With ωB97X-D3(BJ), we obtain for gaseous TiCl3(hmds)⁻ (doublet, anion of: (bis(trimethylsilyl)amido)trichlorotitanium) a zero-point energy of 6.369 eV.

With rev-vdW-DF2, we obtain for an ordered monolayer of the carboxylic acid C13H10O2 (R-COOH → RCOO* + H*, R = biphenyl-4-yl, H* on a surface anion) on bare rutile TiO₂(110) (5.23 molecules/nm², 2 per cell) (remark: this kind of calculation missed its lab check; sensitive to the slab's thickness; not every molecule is bonded to the surface; protons moved, so the layer isn't quite the equation's product) a monolayer thickness (from the uncoated surface's top atom to the molecules', not counting H) of 10.8 Å.

With r²SCAN, we obtain for a complex of a Ca-on-Hf substitution and an O monovacancy in monoclinic hafnium oxide (charge -2, on the O site with 3 Hf at 2.04 to 2.14 Å, atom: Hf with 6 O at 2.06 to 2.40 Å, 1.9 Å from the defect) (remark: the vacancy's electrons may be shared out unevenly) a Bader charge of Hf (ground state) of 1.96 e and a change in the Bader charge of Hf (from the perfect crystal) of -0.69 e.

Calculations on the reaction Si-O + HCl → Si-Cl + H-O of one molecule with one Si-O bond in bond-switching model of amorphous SiO₂ at normal density (before any molecule comes, for a single 1.63 Å bond picked because its product lies low, with 4 O on the attacked Si and 2 Si on the leaving O at 130° to the bond) with r2SCAN+rVV10 (remark: the glass is a bond-switching model) yield a Bader charge of the attacked Si of 3.26 e and a Bader charge of the leaving O of -1.64 e.

Calculations on a complex of a Ga-on-Zr substitution and a F interstitial in monoclinic zirconia [P2₁/c] (O site (3 × Zr, 2.05–2.16 Å), q = 0) with r²SCAN (remark: such values missed their lab check) yield an initial-state O 1s binding-energy shift from the perfect crystal (one atom 2.0 Å from the defect's centre, the lower in value of 2 sorts there) of 0.18 eV, an initial-state O 1s binding-energy shift from the perfect crystal (one atom 2.0 Å from the defect's centre, the higher in value of 2 sorts there) of 2.29 eV, an initial-state O 1s binding-energy shift from the perfect crystal (one atom 2.3 Å from the defect's centre) of 0.17 eV, an initial-state O 1s binding-energy shift from the perfect crystal (one atom 2.7 Å from the defect's centre) of -0.14 eV, an initial-state O 1s binding-energy shift from the perfect crystal (one atom 2.9 Å from the defect's centre, the lower in value of 2 sorts there) of -0.34 eV and an initial-state O 1s binding-energy shift from the perfect crystal (one atom 2.9 Å from the defect's centre, the higher in value of 2 sorts there) of 0.02 eV.

Calculations on C substituting for O, with H added, near the a-HfO₂/a-InGaZnO₄ interface (d_int = 1.0 Å (in a-InGaZnO₄, from interface #2)) with HSE (remark: one site in one model; the glass itself may hold the carrier; the passivant doesn't stay bonded at the defect; includes a wider rearrangement of the stack; an unsure charge correction; this method missed its lab check) yield a transition level above valence band of amorphous InGaZnO4 (+7/+5) of 2.32 eV.

With RPBE, we obtain for Mn substituting for Al at the coincidence interface of NiAl(110) with Si-terminated 3C-SiC(111) (one solute atom per 1.16 nm², matched at 10:14 surface cells, rotated by 10.9°, SiC strained by 1.4% and -0.6%) (remark: the same calculation in r2SCAN missed its lab check; an idealized interface, with no sites tried inside the SiC; includes a transfer of charge that parted faces wouldn't have) a Rice-Wang change in the work of separation per solute atom (negative if embrittling) (solute on the SiC fracture surface) of 1.38 eV.

With ωB97X-D3(BJ), we obtain for gaseous Mo(NHSi(NH2)3)(N(CH3)2)3 (remark: a ground state's spin is unsure) a dipole moment of 1.44 D.

Calculations on one Kr atom in a-Ga₂O₃ (at one cell's bottleneck, in a ring of 6 Ga and 6 O atoms, centred 1.96 Å from the nearest atom of the undisturbed glass, closest contact Kr to O 2.52 Å, at the transition state) with r2SCAN+rVV10 (remark: a learned potential made the glass; bonds of the glass change; the barrier is only a lower bound for its path; a lower path may be missing) yield a harmonic wavenumber of the guest with the glass held still (highest mode) of 220 cm-1 and a harmonic wavenumber of the guest with the glass held still (2nd highest mode) of 140 cm-1.

With r²SCAN, we obtain for an In atom (bonded to 6 O; 3.82 Å from the defect) at interstitial H (charge -1; as H on metal; nearest metals In at 1.8 Å, Zn at 1.9 Å, In at 2.8 Å, Zn at 2.9 Å and In at 2.9 Å) in amorphous In-Zn-O with In:Zn = 5:1 (remark: such values missed their lab check, which had only other elements; a learned potential made the glass; usually not the lowest form at this charge; the sign means little, as η is near 1) a quadrupole coupling C_Q of ¹¹⁵In of 157 MHz and a field-gradient asymmetry η of 0.98.

With RPBE on rescaled r2SCAN geometries, we obtain for mode I cleavage on (0001) in titanium disilicide (TiSi₂) [P6₂22] (C40 crystal, both fracture surfaces (Ti+Si)-terminated, layer spacing 2.19 Å at the cleavage plane) (remark: not checked against measurements) a relaxed work of separation (both faces together, in the 1×1 cell) of 3.27 J/m², a rigid work of separation (both faces together, unrelaxed) of 3.33 J/m² and a peak traction (in rigid separation, estimated at r2SCAN's peak opening) of 28.9 GPa.

With PBEsol on rescaled r2SCAN geometries, we obtain for cleavage on the (110) plane of CoSi [P213] (B20 structure, cut between atomic planes 0.39 Å apart, with Si outermost on both sides) (remark: not checked against measurements; may be of another magnetic state) a relaxed work of separation (both faces together, in the 1×1 cell) of 4.78 J/m², a rigid work of separation (both faces together, unrelaxed) of 4.98 J/m² and a peak traction (in rigid separation, estimated at r2SCAN's peak opening) of 38.6 GPa.